Calculated properties

Heusler FeCo2Ge (Fm-3m) (-0.8% uniaxial strain along [111]) was studied in r2SCAN meta-GGA, where its density of states within about 0.2 eV of the Fermi energy equals 0.154 states/eV per atom, its mean Fermi velocity ⟨v_F⟩ equals 9.818 10⁵ m/s, its spin polarisation in the vicinity of the Fermi level equals 95.65 %, its largest on-site spin moment equals 3.141 μ_B, its E_strain equals 0.784 meV/atom and its uniaxial stress (+ tensile, − compressive) equals -2.757 GPa.
CoNi2Cd3 (P4/mmm) was studied in LAK, where its density of states within about 0.2 eV of the Fermi energy equals 0.565 states/eV per atom.